Task: estimate the HSE06+D3(BJ) result for Ca2ICl3 in Cm (remark: doubtful).
Answer: mean electron effective mass 1.07 m_e

Task: estimate the LDA result for CuYGeS4 in I-4.
Answer: mean electron effective mass 0.32 m_e

Q: What does HSE06 give for KBiSeTe in R3m?
A: The mean electron effective mass is 0.18 m_e.

Task: estimate the PBEsol result for BeCd5Se2Te4 in P3m1 (remark: doubtful: the gap is so narrow that the bands may be inverted).
Answer: mean electron effective mass 0.06 m_e